Q: What does r²SCAN on HSE06 geometries give for C on N's site next to a vacancy of N in h-BN (P63/mmc) (at the measured lattice, charge +1, spin 1/2, about Cs symmetry, nucleus: B with 2 N at 1.43 to 1.44 Å and 1 C at 1.54 Å, 1.54 Å from the atom with the most spin) (remark: in a test radical the isotropic part was over 25% off the all-electron value)?
A: The isotropic ¹¹B hyperfine coupling a is -19.9 MHz and the axial ¹¹B hyperfine coupling b (A∥ = a + 2b) is -1.49 MHz.